Simulation summary

C18H14AuCl2PS (No. 2) / r2SCAN+rVV10 / VB1–VB2 splitting: 0.00 eV
RuNiFeTa (No. 47) / DFT-r2SCAN / L*: 83 / CIE 1976 a* coordinate: 0.00 / CIE b*: 0.00 / CIELAB chroma C*: 0.00